Calculated properties

Calculations on Cu2 Hf3 Os1(103) surface in P4/mmm, no. 123 with r2SCAN meta-GGA yield a work function of 4.01 eV.
Calculations on Cd1 Na2 S2 in P3m1, no. 156 (gap: HSE06, wavelength: 589, thickness: 500) with an independent-particle absorption spectrum (r2SCAN, shifted to HSE06's gap) yield a calculated height of the onset of absorption above the band gap of 0.11 eV, a refractive index at 589 nm of 2.36 and a birefringence at 589 nm of 0.080.
Calculations on an arsenic substitutional on selenium in Ag2 Cd1 S2 Se2 Si1 in C2, no. 5 with r2SCAN, against HSE06's band edges yield a defect's donor level, below the conduction-band bottom of 1.71 eV, a defect's acceptor level, above the valence-band top of 1.00 eV and a defect's deepest level, from the nearer band edge of 0.72 eV.
With HSE06+D3, we obtain for Cu2 Ga2 S3 Se1 in C2, no. 5 a volume of 18.9 Å³ per atom.